Formula & System & Functional & Remark & Result \\
\hline
hydroxylated α-cristobalite SiO2(101) (single silanols, 4.9 OH/nm²) & band of the Si-O stretch of OH bonded to Si (mixed with the motion of the slab's own bonds; one mode per cell) at the reacting site after the step O-H* + Ru(EtCp)(dmpd) → O-Ru(EtCp)* + Hdmpd (dmpd = 2,4-dimethylpentadienyl), lateral cell size 1.6 nm² & DFT (PBEsol) & not checked against measurements; the product may have lower forms; rough, from few k-points & total in-plane IR intensity per cell (both components added) 240 km/mol \\
clean (0001) surface of the β polymorph of Si3N4 & band of the rock of CH3 bonded to N (mixed with the rock of CH3 bonded to C; the 3rd highest in wavenumber of 3 such; 3 modes per cell) at the reacting site after the step Hf(NEtMe)4 → Hf(NEtMe)3* + NEtMe*, lateral cell size 1.5 nm² & rev-vdW-DF2 & not checked against measurements; the product may have lower forms & IR intensity per cell with the field normal to the surface 1.7 km/mol \\
(OH + H)/Si(100)-(2×1) with one pair on every dimer and all pairs oriented alike along the row & band of the antisymmetric Si-O stretch of O bonded to two Si (one mode per cell) at the reacting site after the step O-H* + SiMe3(NMe2) → O-SiMe3* + HNMe2, lateral cell size 1.2 nm² & rev-vdW-DF2 & not checked against measurements; the product may have lower forms & IR intensity per cell with the field normal to the surface 210 km/mol \\
(-111) facet of monoclinic ZrO2 hydroxylated to 4.5 bridging OH sites per nm² & band of the bend of OH bonded to two Zr (the 4th highest in wavenumber of 4 such; one mode per cell) at the reacting site after the step O-H* + MoO2Cl2 → O-MoO2Cl* + HCl, lateral cell size 1.3 nm² & rev-vdW-DF2 & not checked against measurements; the product may have lower forms & IR intensity per cell with the field normal to the surface 14 km/mol \\
hydroxylated (111) facet of bixbyite-structured In2O3 with 3.4 bridged OH groups/nm² & band of the bend of OH bonded to three In (the higher in wavenumber of 2 such; one mode per cell) at the reacting site after the step O-H* + MoO2Cl2 → O-MoO2Cl* + HCl, lateral cell size 1.8 nm² & rev-vdW-DF2 & not checked against measurements; the product may have lower forms & IR intensity per cell with the field normal to the surface 0.0 km/mol \\
H-terminated Ge(110) (apart from the reaction site) & band of the Ge-H stretch of GeH bonded to two Ge (one mode per cell) at the reacting site after the step GeH3* → GeH* + H2(g) (at two bonded surface atoms (Ge-GeH3 and Ge-H)), lateral cell size 1.4 nm² & rev-vdW-DF2 & not checked against measurements; the product may have lower forms & IR intensity per cell with the field normal to the surface 4.2 km/mol \\
OH/H2O-terminated AlN(0001) (3:1 ratio, all surface Al atoms capped) & band of the rock of OH2 bonded to Al (3 modes per cell), lateral cell size 1.0 nm² & r2SCAN+rVV10 & not checked against measurements; the slab has an unscreened polarization field; noisy force constants & IR intensity per cell with the field normal to the surface 25 km/mol \\
clean (0001) surface of ruthenium & band of the scissor of CH2 bonded to C and three Ru (one mode per cell) at the reacting site before the step Et* + H* → C2H6 (earlier: C2H6 dissociates at a bond to H), lateral cell size 1.0 nm² & r2SCAN+rVV10 & not checked against measurements & IR intensity per cell with the field normal to the surface 0.1 km/mol \\
aminated monoclinic HfO2(001), with 3.8 bridging NH2 and 3.8 bridging OH per nm² & band of the bend of OH bonded to two Hf (the higher in wavenumber of 2 such; 4 modes per cell), 1.1 nm² cell & r2SCAN+rVV10 & not checked against measurements & IR intensity per cell with the field normal to the surface 2.0 km/mol \\
Si0.5Ge0.5(100), with OH on each dimer's Si and H on its Ge, on alternate sides of the row & band of the bend of GeH bonded to two Ge and Si (mixed with the bend of GeH bonded to Ge and two Si; 2 modes per cell), lateral cell size 1.2 nm² & r2SCAN+rVV10 & not checked against measurements; this method's intensities are noisy on Si and Ge, and weak ones by twofold or more; one random arrangement of the alloy & IR intensity per cell with the field normal to the surface 0.0 km/mol \\
hydroxyl-terminated α-Al2O3(0001) (15.3 μ-OH/nm²) & band of the O-H stretch of OH bonded to two Al (the higher in wavenumber of 2 such; 3 modes per cell) at the reacting site before the step O-H* + MoF6 → O-MoF5* + HF, lateral cell size 1.4 nm² & DFT (PBEsol) & not checked against measurements & IR intensity per cell with the field normal to the surface 36 km/mol \\